Calculated properties

Crystal; Space group; System; Theory; Remark; Result
W2RuAl5; P4/mmm; gallium atom occupying an aluminum lattice site (Ga_Al) (next to 8 Al and 4 W), sublattice concentration 1/20; r²SCAN; -; DOS within ~0.4 eV of E_F 0.522 states/eV per atom
ScZn3InO6; R3m; -; r2SCANh; -; "calculated width of the largest electronic gap close to E_F 2.716 eV; calculated HOMO-LUMO energy gap ΔE_HL 2.716 eV"
In3P2Sb; Cmc21; (110) surface, 8.4 Å film; HSE; -; surface energy 0.46 J m-2
Y2Zn4GaAl3; P-4m2; neutral Y vacancy, 30-atom cell, from the pure elements; r²SCAN; -; ΔE_f 3.89 eV
CsMnInCl6; P312; -; optB88-vdW; doubtful: it includes the strain energy of another functional's geometry; ΔE_f -1.63 eV atom⁻¹
LiSr3Ru2O9; P-3; neutral ruthenium monovacancy (V_Ru), 45-atom supercell; r²SCAN; -; "average outward displacement of the defect's nearest neighbors 0.204 Å; maximum host-atom displacement Δr_max 0.400 Å"
TiPtPd; Pnma; Mg substituting for Ti, 1 in 8; HISS; -; DOS within ~0.4 eV of E_F 0.383 states/eV per atom
CoCu2Al4; Cm; (010) surface, 6.9 Å slab; HISS; -; work function Φ 4.07 eV